DFT results

* gas-phase dissociation AlMe2(nPr) → AlMe2 + nPr: ωB97M-V//ωB97X-D3(BJ) (remark: not checked against measurements) BDE at 0 K 3.41 eV
* the gas-phase dissociation S(O)H2 → S(O)H + H: B2GP-PLYP-D3(BJ)//ωB97X-D3(BJ) (remark: not checked against measurements) BDE at 0 K 2.32 eV
* gas-phase dissociation GeMe(CF3) → Ge(CF3) + CH3: B2GP-PLYP-D3(BJ)//ωB97X-D3(BJ) (remark: not checked against measurements) BDE at 0 K 2.79 eV
* gas-phase dissociation 1-C4H8 → CH2CHCH2CH2 + H, parent molecule: 1-butene: B2GP-PLYP-D3(BJ)//ωB97X-D3(BJ) (remark: not checked against measurements) BDE at 0 K 4.20 eV
* gas-phase dissociation Si(OH)(OMe)2 → Si(OH)(OMe) + OCH3: PBE0-D3(BJ)//ωB97X-D3(BJ) (remark: not checked against measurements) BDE at 0 K 2.79 eV
* gas-phase dissociation InMe2(GeH3) → InMe2 + GeH3: ωB97M-V//ωB97X-D3(BJ) (remark: not checked against measurements) BDE at 0 K 2.61 eV
* IrO(OH) + O channel of gas-phase IrO2(OH) dissociation: ωB97M-V//ωB97X-D3(BJ) (remark: not checked against measurements) BDE at 0 K 4.28 eV
* CF2CFO + F channel of gas-phase CF3COF dissociation, parent molecule: trifluoroacetyl fluoride: ωB97M-V//ωB97X-D3(BJ) (remark: not checked against measurements) BDE at 0 K 4.92 eV
* the gas-phase dissociation Ir(dmae)2 → Ir(dmae) + dmae, dmae: 2-dimethylaminoethoxo: r²SCAN-D4//ωB97X-D3(BJ) (remark: not checked against measurements) BDE at 0 K 5.58 eV
* gas-phase dissociation HfCl3(NEt2) → HfCl3 + NEt2: ωB97M-V//ωB97X-D3(BJ) (remark: not checked against measurements) BDE at 0 K 4.22 eV
* gas-phase dissociation Ru(allyl)Br → Ru(allyl) + Br: CCSD(T)//ωB97X-D3(BJ) (remark: not checked against measurements) BDE at 0 K 3.61 eV
* gas-phase dissociation Se(SiMe3)Cl → SeCl + SiMe3: r²SCAN-D4//ωB97X-D3(BJ) (remark: not checked against measurements) BDE at 0 K 3.22 eV
* loss of OH from GeH2(OH) to give GeH2 in the gas phase: B2GP-PLYP-D3(BJ)//ωB97X-D3(BJ) (remark: not checked against measurements) BDE at 0 K 3.19 eV
* gas-phase dissociation MoEtCl3 → MoCl3 + C2H5: ωB97M-V//ωB97X-D3(BJ) (remark: not checked against measurements) BDE at 0 K 2.13 eV
* BiCl2 + Cl channel of gas-phase BiCl3 dissociation: ωB97M-V//ωB97X-D3(BJ) (remark: not checked against measurements) BDE at 0 K 3.05 eV
* gas-phase dissociation PH2(NHMe) → PH2 + NHMe: CCSD(T)//ωB97X-D3(BJ) (remark: not checked against measurements) BDE at 0 K 3.03 eV
* gas-phase dissociation GaH(NEtMe) → Ga(NEtMe) + H: B2GP-PLYP-D3(BJ)//ωB97X-D3(BJ) (remark: not checked against measurements) BDE at 0 K 1.24 eV
* gas-phase dissociation RuCpH → RuCp + H: ωB97M-V//ωB97X-D3(BJ) (remark: not checked against measurements) BDE at 0 K 3.16 eV
* the gas-phase dissociation Ga(MeCp)Me → Ga(MeCp) + CH3: PBE0-D3(BJ)//ωB97X-D3(BJ) (remark: not checked against measurements) BDE at 0 K 0.35 eV
* the gas-phase dissociation GeMe3(NCO) → GeMe3 + NCO: PBE0-D3(BJ)//ωB97X-D3(BJ) (remark: not checked against measurements) BDE at 0 K 4.48 eV
* the gas-phase dissociation c-C3F6O → C2F3O (SMILES F[C]1OC1(F)F) + CF3, parent molecule: hexafluoropropylene oxide: ωB97M-V//ωB97X-D3(BJ) (remark: not checked against measurements) BDE at 0 K 4.27 eV
* gas-phase dissociation Ge(allyl)Me3 → GeMe3 + allyl: r²SCAN-D4//ωB97X-D3(BJ) (remark: not checked against measurements) BDE at 0 K 2.47 eV
* InF2 + F channel of gas-phase InF3 dissociation: ωB97M-V//ωB97X-D3(BJ) (remark: not checked against measurements) BDE at 0 K 4.35 eV
* gas-phase dissociation MgMe(OH) → Mg(OH) + CH3: PBE0-D3(BJ)//ωB97X-D3(BJ) (remark: not checked against measurements) BDE at 0 K 2.59 eV